DFT results

Crystal	Space group	Method	Remark	Excess enthalpy over a mechanical mixture of Pm-3m GaBi3 and Pm-3m GaMg3 [meV/atom]
tetragonal GaMgBi2	P4/mmm, #123	LAK	doubtful: it includes the strain energy of another functional's geometry	14.93